Computed values

| Formula | Symmetry | System | experiment | Method | Remark | Result |
|---|---|---|---|---|---|---|
| Cd2Sn2GeTe3Se2 | R3m, #160 | - | - | DFT (r2SCAN) | - | shear modulus 17 GPa; elastic modulus (E) 45 GPa |
| SiN2S3O14 | P321, #150 | - | - | the Bethe-Salpeter equation for an X-ray absorption spectrum (on r²SCAN's bands) | - | BSE absorption cross-section at the first N K-edge peak 17.05 Mb |
| ScAl(BO3)2 | R-3 | - | - | DFT (r2SCAN) | - | density 3.53 g cm⁻³; signed distance to the hull of all other phases (positive above) 2 meV/atom; cohesive energy per atom 6.82 eV per atom |
| (110)-oriented NiIrSi surface | Pnma, #62 | spin-restricted | - | DFT (r2SCAN) | - | surface energy per unit area 2.22 J/m2 |
| Cs3Rh2Cl9 | P63/mmc, #194 | - | - | HSE06, with r²SCAN's spin-orbit correction | - | computed band gap energy Eg of the photodiode material 3.03 eV |
| ordered KTa0.5Nb0.5O3 | R3m, #160 | - | KTa0.5Nb0.5O3 (alloy): band gap = 3.6 eV | G0W0 with spin-orbit coupling | - | computed band gap Eg 4.02 eV |
| TiTe5 | Cmcm, #63 | - | - | vdW-DF-cx | - | density 6.19 g cm⁻³; density of states at the Fermi energy 0.232 per eV per atom |
| Pb4Ti3GeO12 | I4mm, #107 | - | - | DFT (r2SCAN) | - | computed band gap Eg 2.29 eV |
| BaTa3S7 | P-6, #174 | - | - | DFT-PBEsol | the magnetic order is undecided | magnetic moment 0.00 μB/atom |
| α-hafnium tungstate | - | - | - | r²SCANh | - | magnetic moment 0.00 μB/atom |
| CsSrAsO3 | P213, #198 | temperature: 300 | - | DFT (r2SCAN) | - | lattice thermal conductivity along the c axis at 300 K (BTE, r2SCAN) 0.65 W/(m K) |
| LaO(O2) | Cmcm, #63 | - | - | r²SCAN+rVV10, with PBEsol's ε∞ | - | highest Γ-point phonon frequency including LO–TO splitting 1228 1/cm; total width of the hyperbolic bands 359 1/cm |
| CdAs4 | P21/c, #14 | - | - | r²SCAN+rVV10 | - | shear modulus 22 GPa; elastic modulus (E) 58 GPa |
| ordered In0.5Ga2.5S4 | Cc, #9 | - | - | r²SCAN+rVV10 | - | E_form -0.78 eV per atom |
| RbAgCuTaTe4 | Ama2 | - | - | hybrid DFT (HSE06) | - | computed band gap Eg 1.80 eV |
| (331)-oriented L21 Ni2NbAl surface | - | spin-restricted | - | DFT (r2SCAN) | - | vacuum work function 4.47 eV |
| Ca2PbGeTe4 | Cm, #8 | - | - | hybrid DFT (HSE06) | - | computed smallest direct gap 1.49 eV |
| Ca2Te7O16 | C2 | - | - | hybrid DFT (HSE06) | - | mean atomic volume 17.8 Å³ per atom |
| Ca2AgAuTi4O12 | P42/nmc, #137 | - | - | DFT (r2SCAN) | - | bulk modulus 195 GPa |
| HfPtSb | F-43m, #216 | - | - | G0W0 from r²SCAN | - | hot-electron lifetime at 2 eV (G0W0) 2.2 fs; inelastic mean free path of electrons at 2 eV from one-shot GW 0.9 nm; inelastic mean free path of electrons at 5 eV from one-shot GW 0.8 nm; G0W0 quasiparticle lifetime of holes 2 eV below the Fermi level 16.4 fs; G0W0 hole inelastic mean free path at 2 eV 7.1 nm |
| Y4HgMo3O16 | P2/c | - | - | hybrid DFT (HSE06) | - | computed band gap Eg 2.87 eV |
| Cu3TaTe2Se2 | Cmm2, #35 | - | - | hybrid DFT (HSE06) | - | computed smallest direct gap 2.56 eV; density 6.37 g cm⁻³; signed distance to the hull of all other phases (positive above) 1 meV/atom |
| LiAlTiO4 | Imma, #74 | - | - | r²SCANh | - | computed smallest direct gap 4.05 eV; density 3.57 g cm⁻³; signed distance to the hull of all other phases (positive above) 40 meV/atom |
| CuB6AsSe | Pmna, #53 | - | - | DFT (r2SCAN) | - | E_form -0.04 eV per atom |